[r²SCAN] tetragonal RuAcAsH (space group P4/nmm, #129): formation energy = -0.87 eV/atom